HF2⁻-induced splitting of the Si–N bond of the water-solvated silicon nitride cluster Si(NHSiH3)2(NH2)-NH2, 3 additional explicit water molecules, 1 M etchant, associative mechanism | r²SCAN-D4/SMD//B3LYP-D4 (remark: this method missed its lab check; ωB97M-V's Si-N barriers are far below those from measured etch rates) | free energy of activation ΔG_act (25 °C, max. rise from reactants or any prior minimum) 26.8 kJ mol⁻¹ | log10 k (Eyring, per bond, k in s⁻¹, 25 °C, 1 M etchant) 8.1
clean Si(100)-p(2×2) (buckled dimers) + 3.4 HF/nm², recoil ejection of F from the surface, 6.819 eV primary knock-on atom F in the topmost position, 1 F–Si bond to the slab, directed along the normal toward vacuum, 1.18 nm² cell, 0 K, one simulation | r²SCAN molecular dynamics | instantaneous restoring force experienced by F at time 6.76 fs 3.95 eV/Å | instantaneous restoring force experienced by F at time 14.87 fs 2.99 eV/Å | instantaneous restoring force experienced by F at time 23.87 fs 2.22 eV/Å | instantaneous restoring force experienced by F at time 35.87 fs 1.18 eV/Å | instantaneous restoring force experienced by F at time 50.87 fs 0.55 eV/Å | instantaneous restoring force experienced by F at time 67.37 fs 0.29 eV/Å